Simulation summary

[HSE06 hybrid DFT] Sr2H2O2ClBr [P3m1, no. 156]: average volume per atom = 20 Å³ per atom
[MACE-MPA-0 (machine-learned potential)] lanthanum titanium tantalum oxide (LaTiTaO6) [P-31c, no. 163]: average volume per atom = 14 Å³ per atom